When Ga2Te5 (space group No. 12) is calculated with HSE06+D3, the volume is 33 Å³ per atom.